DFT results

| Formula | Symmetry | Method | Incompressibility [GPa] |
|---|---|---|---|
| Ag2AuIrS4 | Pbam | r²SCAN | 72 |
| BaLa2CoS5 | I4/mcm | r²SCAN | 63 |
| Tm-Ni-Sn compound Tm2NiSn6 | Cmmm, orthorhombic | r²SCAN | 72 |
| TiWO5 | P-1 | r2SCAN+U | 136 |
| CaZnTaN3 (calcium zinc tantalum nitride) | Cc, monoclinic | r²SCAN | 126 |
| Cs2Ni3HfTe6 (cesium nickel hafnium telluride) | R-3m, rhombohedral | r²SCAN | 19 |
| Ti2CBr2 | P-3m1, trigonal | r2SCAN+D4 | 56 |
| ordered Ge0.9375Si0.0625 | F-43m, cubic | r²SCAN | 73 |